Compound  Case  Functional  Remark  ¹⁷O A$_{iso}$ [MHz]  Oxygen-17 anisotropic hyperfine constant b, defined by A∥ = a + 2b [MHz]
alpha-quartz silica  C–B defect pair (C$_{Si}$–B$_{Si}$), charge 0, spin 1/2, about C1 symmetry, nucleus: O with 2 Si at 1.60 to 1.62 Å, 2.55 Å from the atom with the most spin  r²SCAN on HSE06 geometries  in a test radical the isotropic part was over 25% off the all-electron value  -20.2  -6.26